Computed values

crystal	space group	functional	remark	formation enthalpy [eV atom⁻¹]
NbMo<sub>3</sub>S<sub>4</sub>Se<sub>4</sub>	Cm	LDA	doubtful: it includes the strain energy of another functional's geometry	-0.94